Simulation summary

Crystal & Space group & Case & Method & Result \\
\hline
Sr3Ir & Pnma & - & optB86b-vdW & magnetization M 0.00 μ_B/atom \\
Nb$_{20}$Ge$_{14}$C & P31m, #157 & - & r2SCAN & magnetization M 0.00 μ_B/atom \\
X2-Sc$_{2}$SiO$_{5}$ & - & - & HSE06 & theoretical E$_{g}$^dir 6.45 eV \\
Zn$_{2}$NiTeO$_{6}$ & C2/c, #15 & - & r²SCAN+U & volume 10.8 Å^3/atom \\
YNbGe & P4/nmm, #129 & - & r²SCAN+rVV10 & particle elongation (Gibbs–Wulff construction) 1; particle flatness (Wulff model) 1.55; dominant facet family's share of the equilibrium crystal shape (ECS) area 33 %; ⟨γ⟩_Wulff 1.665 J m⁻²; formation energy at a particle size of 5 nm -0.482 eV atom⁻¹; sphericity of the equilibrium crystal shape 0.91 \\
CoCuSb2 & P-3m1 & (10-10) surface & r2SCAN & E$_{vac}$ − E$_{F}$ 4.61 eV \\
Li$_{2}$V$_{12}$O$_{29}$ & C2/m, #12 & - & r²SCAN+U & volume 11.7 Å^3/atom \\
HfN & P6$_{3}$/mmc, #194 & (10$\bar{1}$0) surface plane & the study of adsorption in HSE06+D4 (starting from r²SCAN's structures) & HSE06+D4 adsorption energy of oxygen -2.59 eV \\